DFT results

Q: What does rev-vdW-DF2 give for ScGeSbTe3Se (space group Pm)?
A: The calculated electronic band gap is 0.00 eV.

Task: estimate the RPBE result for monoclinic ZrO2 (remark: doubtful: it includes the strain energy of another functional's geometry).
Answer: ΔE_f -3.32 eV/atom
Experimentally, it has a formation enthalpy of -258.1 kcal/mol (monoclinic).